DFT results

Crystal & System & Functional & Bond length r(O–Zr) in the defect centre [angstrom] \\
\hline
bixbyite Y$_{2}$O$_{3}$ & complex formed by interstitial O and a substitutional Zr impurity at the Y site ($\mathrm{O_{i}}$–$\mathrm{Zr_{Y}}$), defect charge -1, C1 point symmetry & HSE06 at r²SCAN's lattice & 2.049 \\